DFT results

HISS gives a (100)-oriented surface of MnSr₂O₃Cl (P4/nmm, No. 129) (3.9 Å thick) (remark: doubtful: the result may have an error that comes from the set-up or the analysis) a largest single-site spin moment (m_max) of 3.402 Bohr magnetons.
r2SCAN gives a (100)-oriented surface of HfSe (I4₁md, No. 109) (5.3 Å thick) an E_vac − EF of 4.18 eV.
PBEsol gives BiScPbSrO₆ (R3, No. 146) a direction-averaged hole mass mh (harmonic mean) of 1.566 m₀, a modulus of rigidity (Hill average) of 55.20 GPa, an E_VRH of 144.2 GPa, a maximum phonon frequency at Γ (simulation cell) of 678.9 cm-1, a ν (Hill average) of 0.306 and a longitudinal sound velocity vl (polycrystalline) of 5.077 km/s.
r2SCAN gives Zn₄AgCu₃Hf₄Mg₄ (P4̄3m, No. 215) (remark: doubtful) a D(E) averaged from about 0.4 eV below to about 0.4 eV above EF of 0.358 states/eV per atom.
SCAN predicts that a Nb-for-Ta substitution (site 1 of 3) in MoTaC₂ (P3, No. 143) (substitution level 1/9) has a D(E) averaged from about 0.4 eV below to about 0.4 eV above EF of 0.297 states/eV per atom.
MEAM (force field) predicts that Ni₅Fe₂Cr (I4/mmm, No. 139) has a volume per atom of 11.3 A^3/atom.
r2SCAN gives SrCaO4 (C2) an a-axis lattice constant of 7.007 Å, a b-axis lattice constant of 3.730 Å and a cell length c of 7.229 Å.
PBEsol gives a neutral Al antisite on the Ta site (next to 3 Al, 3 Fe, 9 Mn and 1 Ta) in AlFeMn₇Ta₃ (P3m1, No. 156) (36-atom host supercell) a D(E) averaged from about 0.4 eV below to about 0.4 eV above EF of 1.175 states/eV per atom, a spin polarization near the Fermi level of 0.98 %, a cell spin magnetic moment of 4.795 Bohr magnetons and a largest single-site spin moment (m_max) of 0.714 Bohr magnetons.
PBEsol+D3 predicts that the (100) surface of Sr4PbSe5 (I4/m) (4.9 Å film) has an electron affinity of 2.95 eV.
SG4 gives a (001)-oriented surface of RhScAs (Pnma, No. 62) (3.7 Å thick) an E_vac − EF of 3.03 eV.
HSE06 predicts that P substituting for Se in a sheet of Mo2S2SeTe (1 in 6) (remark: doubtful) has an electron affinity of 4.76 eV.
PBEsol predicts that a (112̄0)-oriented surface of GaCuMn (P6₃/mmc, No. 194) (8.2 Å thick) has a γ_surf of 1.67 J m⁻².
PBEsol gives a (101̄0)-oriented surface of Al₆FeSi₂ (P6̄2m, No. 189) (5.8 Å thick) a total magnetic moment per atom of 0.06 Bohr magnetons per atom.
PBEsol+DMFT predicts that a Ti-for-Hf substitution in Pt₉TaHf₂ (P4/mmm, No. 123) (substitution level 1/4) has a largest persistent d-electron local moment in the paramagnet of 0.644 Bohr magnetons and an instantaneous d-shell moment (maximum over sites) of 1.633 Bohr magnetons.
BLYP predicts that a (112̄0)-oriented surface of ordered In₀.₂Ga₀.₈P₀.₂Sb₀.₈ (R3m, No. 160) (4.3 Å thick) (remark: doubtful: it includes the strain energy of another functional's geometry) has a γ_surf of 0.18 J m⁻².
PBEsol gives a (110)-oriented surface of Ga₃Co₂Mn (P4/mmm, No. 123) (3.9 Å thick) an E_vac − EF of 4.64 eV.
r2SCAN gives Al₉Mn₃Si (P6₃/mmc, No. 194) (remark: doubtful: the moment doesn't fit the electron count, so bands are partly filled on this k-mesh) a calculated HOMO-LUMO gap of 0.000 eV.
r2SCAN gives a Ge-for-Pt substitution in Cu3Au-type Pt₃Cr (4.17% Ge substitution) a D(E) averaged from about 0.4 eV below to about 0.4 eV above EF of 0.934 states/eV per atom, a spin polarization near the Fermi level of 58.80 %, a cell spin magnetic moment of 24.88 Bohr magnetons and a largest single-site spin moment (m_max) of 3.248 Bohr magnetons.
r²SCAN+rVV10 gives ordered Al₀.₈In₀.₂P₀.₆Sb₀.₄ (Imm2, No. 44) (remark: doubtful: it includes the strain energy of another functional's geometry) an enthalpy of formation of -0.42 eV per atom.
r²SCAN+D3(BJ) gives AlGaSe₃ (Cmc2₁, No. 36) a direction-averaged hole mass mh (harmonic mean) of 0.696 m₀, a modulus of rigidity (Hill average) of 15.98 GPa, an E_VRH of 42.11 GPa and a ν (Hill average) of 0.318.
HISS gives Sn₂Pd₆P (P31m, No. 157) a D(E) averaged from about 0.4 eV below to about 0.4 eV above EF of 0.208 states/eV per atom.
optB86b-vdW predicts that a (110) film of V2MoMn (about 8 Å thick, with Hf for the outermost Mn) has a D(E) averaged from about 0.2 eV below to about 0.2 eV above EF of 1.056 states/eV per atom.
OFR2 gives Sb substituting for Hg (next to 1 Se and 3 Te) in Cd4Hg2Se3Te3 (P3m1) (1 in 6) (remark: doubtful: it includes the strain energy of another functional's geometry) a substitutional energy of 1.62 eV.
PBEsol predicts that PtPdGe (P6₃mc, No. 186) has a softest optical mode frequency at q = 0 (negative if unstable) of 79.36 cm-1.
vdW-DF3-opt2 gives a neutral Pd antisite on the Sn site (site 5 of 5) in Sn₅Cu₄Au₂Pd (P3m1, No. 156) (relative to the pure elements, supercell of 36 atoms) (remark: doubtful: it includes the strain energy of another functional's geometry) an E_f of 0.18 eV.
PBEsol predicts that Ca4Ga8Sn3Ge (I4/mmm) has a volume per atom of 21.1 A^3/atom.
PBEsol predicts that PdTa₅ (Cmmm, No. 65) has a D(E) averaged from about 0.4 eV below to about 0.4 eV above EF of 0.898 states/eV per atom.
MACE-MPA-0 (machine-learned potential) gives Ni₅Ta (C2/m, No. 12) (remark: without LO-TO splitting) a highest Γ-point phonon frequency of 227 cm-1.
LDA predicts that HfZrN2 (P-6m2) has a D(E) averaged from about 0.4 eV below to about 0.4 eV above EF of 0.247 states/eV per atom.
WC predicts that a (110)-oriented surface of Cu₂SiSeTe₂ (Cmc2₁, No. 36) (12.1 Å thick) (remark: doubtful: it includes the strain energy of another functional's geometry) has a γ_surf of 0.30 J m⁻².
PET-OMat-S (machine-learned potential) gives CuAg₆Au₅ (Immm, No. 71) a softest optical mode frequency at q = 0 (negative if unstable) of 44.34 cm-1.
rVV10 predicts that a two-dimensional crystal of Ti₂CF₂ MXene (1L) has a D(E) averaged from about 0.2 eV below to about 0.2 eV above EF of 0.388 states/eV per atom.